Sc-Au-Ag compound ScAuAg, (110) slab, about 7 Å thick, with Cd for the outermost Ag
functional: DFT (PBEsol)
mean distance to the nearest neighbour: 2.846 Å
height between the outermost atoms: 5.298 Å
distance from a replaced site to the nearest atom of the rest of the film: 2.863 Å

HfTi₂VO₈ (hafnium titanium vanadium oxide) in Immm, (001) slab, 9.9 Å film
functional: DFT (r2SCAN)
mean distance to the nearest neighbour: 1.878 Å
distance between the film's outermost nuclei: 9.166 Å
shortest distance between two atoms: 1.751 Å

SrCuInSe₃ (strontium copper indium selenide) in P2₁/m, (010) slab, 6.1 Å film
functional: hybrid DFT (HSE06)
mean distance to the nearest neighbour: 2.566 Å
distance between the film's outermost nuclei: 4.930 Å
shortest distance between two atoms: 2.315 Å

Au2AgZn4 in R-3m, (0001) surface, 6.9 Å film
functional: DFT (r2SCAN)
mean distance to the nearest neighbour: 2.581 Å
distance between the film's outermost nuclei: 5.142 Å
shortest distance between two atoms: 2.571 Å

HfS2 in R-3m, sheet, 3 layers
functional: HSE06+D3
mean distance to the nearest neighbour: 2.533 Å
height between the outermost atoms: 15.13 Å
mean spacing of the layers: 6.130 Å

BaAl2Te4 in P4/nbm, (100) surface, 12.7 Å film
functional: hybrid DFT (HSE06)
mean distance to the nearest neighbour: 2.762 Å
distance between the film's outermost nuclei: 11.54 Å
shortest distance between two atoms: 2.615 Å

InGaWO₆ (indium gallium tungsten oxide) in P-42₁m, (100) slab, 7.0 Å film
functional: hybrid DFT (HSE06)
mean distance to the nearest neighbour: 1.857 Å
distance between the film's outermost nuclei: 6.996 Å
shortest distance between two atoms: 1.776 Å

La-Ni-Ga compound La₂NiGa₆ in Fm-3m, (111) slab, 20.4 Å film
functional: DFT (r2SCAN)
mean distance to the nearest neighbour: 2.635 Å
distance between the film's outermost nuclei: 18.14 Å
shortest distance between two atoms: 2.470 Å

SrZrO₃ (strontium zirconium oxide) in C2/c, (001) slab, 8.3 Å film
functional: hybrid DFT (HSE06)
mean distance to the nearest neighbour: 2.066 Å
distance between the film's outermost nuclei: 7.596 Å
shortest distance between two atoms: 1.933 Å

YNi₄P₂ (yttrium nickel phosphide) in P4₂/mnm, (001) slab, 7.1 Å film
functional: DFT (r2SCAN)
mean distance to the nearest neighbour: 2.300 Å
distance between the film's outermost nuclei: 5.580 Å
shortest distance between two atoms: 2.182 Å

ordered Ba₀.₅Sr₀.₅Te(11-20) surface in R3m, 4.7 Å film
functional: hybrid DFT (HSE06)
mean distance to the nearest neighbour: 3.160 Å
distance between the film's outermost nuclei: 2.679 Å
shortest distance between two atoms: 3.115 Å

ZnLaPO(100) surface in P4/nmm, 10.0 Å film
functional: hybrid DFT (HSE06)
mean distance to the nearest neighbour: 2.349 Å
distance between the film's outermost nuclei: 8.114 Å
shortest distance between two atoms: 2.240 Å

RaAg₂SnS₄ (radium silver tin sulfide) in I222, (010) slab, 7.2 Å film
functional: hybrid DFT (HSE06)
mean distance to the nearest neighbour: 2.513 Å
distance between the film's outermost nuclei: 6.658 Å
shortest distance between two atoms: 2.392 Å

KSbF₆(001) surface in Fm-3m, 13.6 Å film
functional: DFT (PBEsol)
mean distance to the nearest neighbour: 1.992 Å
distance between the film's outermost nuclei: 12.94 Å
shortest distance between two atoms: 1.887 Å

SnTaO₃ (tin tantalum oxide) in C2, (100) slab, 7.7 Å film
functional: DFT (r2SCAN)
mean distance to the nearest neighbour: 1.960 Å
distance between the film's outermost nuclei: 7.924 Å
shortest distance between two atoms: 1.727 Å

TaSn2 in P6222, (0001) surface, 12.3 Å film
functional: DFT (r2SCAN)
mean distance to the nearest neighbour: 2.826 Å
distance between the film's outermost nuclei: 10.33 Å
shortest distance between two atoms: 2.739 Å